DFT results

Task: estimate the r2SCAN+rVV10 shifted to the HSE06 gap result for Tl2PbCeS4 (space group P2/m).
Answer: refractive index n for 589 nm light polarised at 31° to the c axis 3.12, refractive index n along [010] at λ = 589 nm 3.18 and principal refractive index at 589 nm (13° from a) 3.25

Task: estimate the DFT-r2SCAN result for ScNiRhSi3 (space group I4/mmm).
Answer: shear modulus μ 90.5 GPa, modulus of elasticity in tension 229 GPa, Poisson coefficient 0.26, ρ 5.42 g/cc, hydrostatic bulk modulus 159 GPa and A^U 0.05